{"compound": "amorphous In-Ga-Zn oxide (In:Ga:Zn = 1:4:1)", "system": "Ga atom (bonded to 6 O; 3.91 Å from the defect) at interstitial H (charge +1; as a hydroxyl; nearest metals Ga at 2.4 Å, In at 2.7 Å, Ga at 3.0 Å, Zn at 3.1 Å and Ga at 3.4 Å)", "method": "r²SCAN", "remark": "such values missed their lab check; a learned potential made the glass", "nuclear quadrupole coupling constant C_Q of ⁷¹Ga [MHz]": 17.2, "asymmetry η_Q of the quadrupole coupling tensor": 0.70}
{"compound": "amorphous gallium zinc oxide with an atomic Ga:Zn ratio of 2:1", "system": "Ga atom (bonded to 4 O at 1.82 to 1.93 Å), pristine, quenched model 4", "method": "r²SCAN", "remark": "such values missed their lab check; a learned potential made the glass", "nuclear quadrupole coupling constant C_Q of ⁷¹Ga [MHz]": -23.1, "asymmetry η_Q of the quadrupole coupling tensor": 0.62}